[PBE0-D3(BJ)//ωB97X-D3(BJ)] gas-phase dissociation Mo(NtBu)2(OH) → Mo(NtBu)(OH) + NtBu (remark: not checked against measurements): bond dissociation energy at 0 K = 4.30 eV
[B2GP-PLYP-D3(BJ)//ωB97X-D3(BJ)] splitting of a free WSF4 molecule into neutral WF4 and S fragments (remark: not checked against measurements): bond dissociation energy at 0 K = 5.13 eV
[B2GP-PLYP-D3(BJ)//ωB97X-D3(BJ)] homolytic cleavage of the Cr–S bond in gaseous CrS (remark: not checked against measurements): bond dissociation energy at 0 K = 2.96 eV
[B2GP-PLYP-D3(BJ)//ωB97X-D3(BJ)] the gas-phase dissociation GeEtCl3 → GeEtCl2 + Cl (remark: not checked against measurements): bond dissociation energy at 0 K = 4.00 eV
[B2GP-PLYP-D3(BJ)//ωB97X-D3(BJ)] gas-phase dissociation Ge(OH)(dmap) → Ge(dmap) + OH, dmap: 1-dimethylamino-2-propoxo (remark: not checked against measurements): bond dissociation energy at 0 K = 4.40 eV
[PBE0-D3(BJ)//ωB97X-D3(BJ)] splitting of a free NFCl molecule into neutral NF and Cl fragments (remark: not checked against measurements): bond dissociation energy at 0 K = 2.08 eV
[ωB97M-V//ωB97X-D3(BJ)] unimolecular gas-phase decomposition of Mo(C6H6)(CO) to Mo(CO) + C6H6 (remark: not checked against measurements): bond dissociation energy at 0 K = 2.70 eV
[PBE0-D3(BJ)//ωB97X-D3(BJ)] gas-phase dissociation IrMe(CO)3 → IrMe(CO)2 + CO (remark: not checked against measurements): bond dissociation energy at 0 K = 1.98 eV
[ωB97M-V//ωB97X-D3(BJ)] the gas-phase dissociation GaH(OMe) → GaH + OCH3 (remark: not checked against measurements): bond dissociation energy at 0 K = 2.21 eV
[B2GP-PLYP-D3(BJ)//ωB97X-D3(BJ)] gas-phase dissociation Mo(NtBu)2F2 → Mo(NtBu)F2 + NtBu (remark: not checked against measurements): bond dissociation energy at 0 K = 5.18 eV
[CCSD(T)//ωB97X-D3(BJ)] splitting of a free FeI3 molecule into neutral FeI2 and I fragments (remark: not checked against measurements; some of this molecule's thresholds have a large triples correction): bond dissociation energy at 0 K = 1.34 eV
[B2GP-PLYP-D3(BJ)//ωB97X-D3(BJ)] splitting of a free SbO2Cl molecule into neutral SbOCl and O fragments (remark: not checked against measurements): bond dissociation energy at 0 K = 2.14 eV
[B2GP-PLYP-D3(BJ)//ωB97X-D3(BJ)] splitting of a free AsBr3 molecule into neutral AsBr2 and Br fragments (remark: not checked against measurements): bond dissociation energy at 0 K = 2.52 eV
[ωB97M-V//ωB97X-D3(BJ)] gas-phase dissociation MoCpCl(CO)3 → MoCpCl(CO)2 + CO (remark: not checked against measurements; a ground state's spin is unsure): bond dissociation energy at 0 K = 1.16 eV
[B2GP-PLYP-D3(BJ)//ωB97X-D3(BJ)] gas-phase dissociation InH2(NHtBu) → InH(NHtBu) + H (remark: not checked against measurements): bond dissociation energy at 0 K = 2.95 eV
[r²SCAN-D4//ωB97X-D3(BJ)] the gas-phase dissociation WSCl3 → WSCl2 + Cl (remark: not checked against measurements; a ground state's spin is unsure): bond dissociation energy at 0 K = 3.95 eV